DFT results

4H-silicon carbide (P63mc, No. 186), Mg substitutional on Si (MgSi), 4H polytype, charge 0, spin 1, on the quasi-cubic site of Si, about Cs symmetry, nucleus: C with 3 Si at 1.84 to 1.85 Å and 1 Mg at 2.11 Å, 3.47 Å from the atom with the most spin, mean of 2 alike
functional: DD-PBE0 on HSE06 geometries
¹³C isotropic hyperfine parameter a_iso: 13.7 MHz
dipolar ¹³C hyperfine coupling constant T (A∥ = a_iso + 2T): 16.7 MHz
site spin magnetisation (Voronoi-cell integration): 0.356 electrons